Computed values

| formula | system | method | remark | Zr 3d5/2 binding energy shift relative to the substrate peak [eV] | ΔBE_initial(Zr 3d5/2) vs. substrate peak [eV] | relaxation contribution to the Zr 3d5/2 chemical shift with respect to the substrate peak [eV] |
|---|---|---|---|---|---|---|
| clean monoclinic ZrO2(-111) slab | Zr atom (bonded to 4 N, and to 2 O of the surface) of intact adsorbed Zr(NMe2)4, coverage 0.75 per nm² | r2SCAN ΔSCF on r2SCAN+rVV10 geometries | its lab check passed, but had no case like this; at best metastable, as a reacted form is lower; less sure for a transition metal in a compound | -1.08 | -1.04 | -0.04 |